When tetragonal Al₄NiRh₂Ru in P4mm is calculated with rev-vdW-DF2, the density of states within about 0.4 eV of the Fermi level is 0.312 states/eV per atom.